Formula, Symmetry, Case, Theory, Remark, Substitution energy [eV]
FeAlGe, I4mm, "Sn at the Ge position, 1 in 9", DFT (PBEsol), -, 0.96
MgSeO₄ (magnesium selenate), Pnma, "Au at the Mg position, 1 in 8", MACE-MPA-0 (machine-learned potential), -, 6.88
ZrAgZn2, P4/mmm, "Na substituting for Zr, 1 in 8", mBEEF, doubtful: it includes the strain energy of another functional's geometry, 1.54
Zr₂B, R3̄m, "S at the B position, 1 in 8", BEEF-vdW, -, 2.27
Pd5BiSe2, -, "In substituting for Bi in a sheet, 1 in 4", HSE06 hybrid DFT, doubtful, -0.86
Sc₂TiRh₅B₂, P4/mbm, "La at the Sc position, 1 in 8", SOGGA, doubtful: it includes the strain energy of another functional's geometry, 1.87
Y₂Ir₃PdGa₄, C222, "Co at the Ir position (4-fold site), 1 in 9", MACE-MPA-0 (machine-learned potential), -, 0.82
Ag₄Al₅, P1̄, "Li at the Ag position (site 1 of 2), 1 in 16", r2SCAN meta-GGA, -, -0.42